AgTiZr (I4mm, no. 107), uniaxially strained by -2% along [100]
functional: PET-OMat-S (machine-learned potential)
lowest optical phonon at the zone centre (negative if imaginary): 113.2 cm⁻¹

TlCdRhCl6 (P312), +1% biaxial strain in the (10-10) plane, other dimensions held
functional: PET-OMAD-S (machine-learned potential)
lowest optical phonon at the zone centre (negative if imaginary): 24.98 cm⁻¹

FeI$_4$Li (I$\bar{4}$, no. 82)
functional: hybrid DFT (HSE06)
formation energy: -0.8 eV per atom

Al$_3$As$_2$Bi (Imm2, no. 44)
functional: DFT (r2SCAN)
volume: 26 Å³ per atom

MgMo2Au3 (P4/mmm)
functional: DFT-PBEsol
elastic constant C33: 239.6 GPa
elastic constant C44: 94.02 GPa
Drude plasma energy (mean over directions): 5.845 eV
Drude plasma energy (in the basal plane): 6.776 eV
Drude plasma energy (along c): 3.261 eV
resistivity times mean free path, ρλ (mean over directions): 9.087 10⁻¹⁶ Ω m²

SrCaPb2O6 (Pmc21), on the lattice of SrCaTi2O6
functional: DFT-PBEsol
calculated smallest direct gap: 1.663 eV

Cu$_3$V (Pm$\bar{3}$m, no. 221)
functional: DFT (r2SCAN)
volume: 13 Å³ per atom

Ag$_5$Sr (F$\bar{4}$3m, no. 216)
functional: MS2
calculated band gap: 0.0 eV